DFT results

| Crystal | Space group | Method | Result |
|---|---|---|---|
| Ga4As3P | P-43m | PBE+D3(BJ) | average volume per atom 22.5 Å³ per atom |
| SnGeTe3 | P2_1/c | PBE0 | calculated bandgap energy 1.32 eV |